DFT results

compound, system, functional, remark, "upper-bound log10 k(p→∞) at 200 °C, with k in s⁻¹", "upper-bound log10 k(p→∞) at 300 °C, with k in s⁻¹", "upper-bound log10 k(p→∞) at 400 °C, with k in s⁻¹"
gas-phase reaction [RhCl(PF3)2]2 → 2 RhCl(PF3)2, -, a collision-limit estimate on ωB97M(2)//PBE0-D3(BJ), not checked against measurements, -6.4, -1.6, 1.8
the gas-phase reaction AuMe3(PF3) → AuMe3 + PF3, -, a collision-limit estimate on CCSD(T)//PBE0-D3(BJ), not checked against measurements, 6.6, 8.6, 10.0
gas-phase reaction Ge(OAc)2 → Ge(OAc) + OAc, -, a collision-limit estimate on ωB97M(2)//PBE0-D3(BJ), not checked against measurements, -25.7, -17.8, -12.3
gas-phase reaction Pt(dmae)2 → Pt(dmae) + dmae, dmae: 2-dimethylaminoethoxo, a collision-limit estimate on r2SCAN-D4//PBE0-D3(BJ), not checked against measurements, -30.5, -21.1, -14.6
gas-phase reaction TaCl → Ta + Cl, -, a collision-limit estimate on CCSD(T)//PBE0-D3(BJ), not checked against measurements; spin-orbit coupling is treated only roughly; a ground state's spin is unsure; a large T1 diagnostic; the program warned about an electronic state, -27.2, -19.9, -14.8
gas-phase reaction Co(CO)2(NO)(N2) → Co(CO)(NO)(N2) + CO, -, a collision-limit estimate on ωB97M(2)//PBE0-D3(BJ), not checked against measurements; the functionals disagree widely; far from the other functionals, -4.9, -0.9, 2.0
gas-phase reaction RhCl(PF3)2 → RhCl(PF3) + PF3, -, a collision-limit estimate on ωB97M(2)//PBE0-D3(BJ), not checked against measurements; spin-orbit coupling is treated only roughly; a ground state's spin is unsure, -5.3, -1.1, 1.9
gas-phase reaction PMe3 → PMe2 + Me, -, a collision-limit estimate on PBE0-D3(BJ), not checked against measurements, -14.1, -8.4, -4.3
the gas-phase reaction SnMe3(OAc) → SnMe3 + OAc, -, a collision-limit estimate on PBE0-D3(BJ), not checked against measurements, -22.8, -15.4, -10.2
gas-phase reaction ReH(CO)5 → ReH(CO)4 + CO, -, a collision-limit estimate on ωB97M-V//PBE0-D3(BJ), not checked against measurements, -2.3, 1.4, 4.0
gas-phase reaction CoF2 → CoF + F, -, a collision-limit estimate on r2SCAN-D4//PBE0-D3(BJ), not checked against measurements; the program warned about an electronic state, -41.6, -31.4, -24.3
gas-phase reaction Hf(NMe2)3(hmds) → Hf(NMe2)3 + hmds, hmds: bis(trimethylsilyl)amido, a collision-limit estimate on ωB97M(2)//PBE0-D3(BJ), not checked against measurements, -33.1, -23.5, -16.8
the gas-phase reaction Ni(guan)2 → Ni(guan) + guan, "guan: N,N'-diisopropyl-2-dimethylamidoguanidinato", a collision-limit estimate on PBE0-D3(BJ), not checked against measurements; a ground state's spin is unsure, -15.9, -9.2, -4.5
gas-phase reaction IrCp(C4H6) → Ir(C4H6) + Cp, C4H6: butadiene, a collision-limit estimate on ωB97M(2)//PBE0-D3(BJ), not checked against measurements, -41.0, -30.2, -22.6
gas-phase reaction Lu(NMe2)3 → Lu(NMe2)2 + NMe2, -, a collision-limit estimate on PBE0-D3(BJ), not checked against measurements, -15.5, -9.3, -5.1
gas-phase reaction Mg(CF3)2 → Mg(CF3) + CF3, -, a collision-limit estimate on r2SCAN-D4//PBE0-D3(BJ), not checked against measurements, -7.6, -3.0, 0.2
gas-phase reaction In(allyl)3 → In(allyl)2 + allyl, -, a collision-limit estimate on ωB97M-V//PBE0-D3(BJ), not checked against measurements, -1.4, 2.3, 4.9
gas-phase reaction [Zn(NHtBu)2]2 → 2 Zn(NHtBu)2, -, a collision-limit estimate on ωB97M-V//PBE0-D3(BJ), not checked against measurements, 3.7, 6.8, 9.0
gas-phase reaction SrI2 → SrI + I, -, a collision-limit estimate on r2SCAN-D4//PBE0-D3(BJ), not checked against measurements, -22.8, -16.0, -11.3
the gas-phase reaction GeH3(NEt2) → GeH2(NEt2) + H, -, a collision-limit estimate on ωB97M-V//PBE0-D3(BJ), not checked against measurements, -19.5, -13.2, -8.7
gas-phase reaction Ge(iPr)4 → Ge(iPr)3 + iPr, -, a collision-limit estimate on ωB97M-V//PBE0-D3(BJ), not checked against measurements, -11.4, -5.7, -1.7
gas-phase reaction Al(tfac)3 → Al(tfac)2 + tfac, tfac: trifluoroacetylacetonato, a collision-limit estimate on ωB97M(2)//PBE0-D3(BJ), not checked against measurements; the program warned about an electronic state, -29.9, -20.9, -14.5
gas-phase reaction Hf(NMe2)2(OiPr)2 → Hf(NMe2)(OiPr)2 + NMe2, -, a collision-limit estimate on r2SCAN-D4//PBE0-D3(BJ), not checked against measurements, -19.3, -12.5, -7.8
gas-phase reaction B(NMe2)2 → B(NMe2) + NMe2, -, a collision-limit estimate on CCSD(T)//PBE0-D3(BJ), not checked against measurements, -15.6, -9.6, -5.4
gas-phase reaction PCl2(NEt2) → PCl2 + NEt2, -, a collision-limit estimate on ωB97M(2)//PBE0-D3(BJ), not checked against measurements, -14.5, -8.6, -4.4
gas-phase reaction MgF → Mg + F, -, a collision-limit estimate on PBE0-D3(BJ), not checked against measurements, -32.8, -24.5, -18.7
gas-phase reaction CI → C + I, -, a collision-limit estimate on ωB97M-V//PBE0-D3(BJ), not checked against measurements, -12.5, -7.7, -4.3
gas-phase reaction ZnHCl → ZnH + Cl, -, a collision-limit estimate on CCSD(T)//PBE0-D3(BJ), not checked against measurements, -34.0, -25.3, -19.1
gas-phase reaction ZrF4(SMe2) → ZrF4 + Me2S, -, a collision-limit estimate on ωB97M-V//PBE0-D3(BJ), not checked against measurements, 9.8, 11.1, 12.0
gas-phase reaction [Al(OH)3]2 → 2 Al(OH)3, -, a collision-limit estimate on CCSD(T)//PBE0-D3(BJ), not checked against measurements, -8.8, -4.1, -0.8
gas-phase reaction Mg(CF3)Cl → MgCl + CF3, -, a collision-limit estimate on ωB97M(2)//PBE0-D3(BJ), not checked against measurements, -11.1, -6.0, -2.5
the gas-phase reaction Si(NMe2)3 → Si(NMe2)2 + NMe2, -, a collision-limit estimate on PBE0-D3(BJ), not checked against measurements, -3.3, 0.5, 3.2